First-principles data

rhombohedral Co4Pd (11-20) surface in R-3m, no. 166, 8.9 Å thick layer
functional: HSEsol
work function: 4.40 eV

monoclinic PtGeS2Se in C2/m, no. 12
functional: rVV10
bulk modulus: 32 GPa